{"compound": "SrMgTi2O6", "space_group": "Fm-3m", "method": "LDA+U", "remark": "doubtful: the cell and its end members may not have kept one structure", "mixing energy relative to SrTiO3 and MgTiO3 in the Pm-3m structure [meV atom⁻¹]": 5.106}